Computed values

GGA-PBE run on AgAl₃ (100) (C2/m, #12), 9.6 Å slab finished: work function φ = 4.05 eV
GGA-PBEsol run on rutile-type CrO₂ (100), 4.4 Å slab finished: γ_surf = 1.08 J/m^2
GGA-PBEsol run on rock salt YAs (001), 5.7 Å slab finished: calculated bandgap = 0.00 eV
r2SCAN meta-GGA run on Cd2SSe (Cm) finished: calculated bandgap = 1.28 eV
MACE-MPA-0 (machine-learned potential) run on Cd₂PI (P3m1, #156), neutral Cd vacancy defect (4-fold site), pure-element reservoirs, 36-atom supercell finished: energy of formation = 0.40 eV
DFT-LDA run on beta-tin-type InSb (I-4m2), (100) surface, 14.5 Å film finished: work function φ = 4.45 eV [measured: InSb (zinc blende, F-43m): work function = 4.77 eV]
r2SCAN meta-GGA run on SnGeSi (P3m1, #156), Bi substituting for Sn (next to 4 Si), 1/8 substitution finished: near-Fermi-level density of states (DOS, window half-width ≈ 0.4 eV) = 0.190 states/eV per atom
PET-OMAD-S (machine-learned potential) run on Hg₄ZnCdTe₆ (C2, #5) finished: formation energy per atom = -0.16 eV per atom
GGA-PBEsol run on Fe₂Ni (Immm, #71), Al substituting for Ni, 1/9 substitution finished: ΔE_sub = -0.79 eV
GGA-PBE run on Mn2CoPtNi12 (I4/mmm) finished: V/N = 11.5 Å³ per atom
GGA-PBEsol run on ZnTe (I4̄m2, #119), neutral Te vacancy defect, (001)-oriented, in-plane biaxial strain of +1.5%, supercell size 32 atoms finished: mean outward NN displacement Δr around the defect = -0.084 angstrom, largest displacement magnitude among host-lattice atoms = 0.923 angstrom
GGA-PBEsol run on CrB₄ (110) (Immm, #71), 4.9 Å slab (remark: doubtful) finished: near-Fermi-level density of states (DOS, window half-width ≈ 0.2 eV) = 0.502 states/eV per atom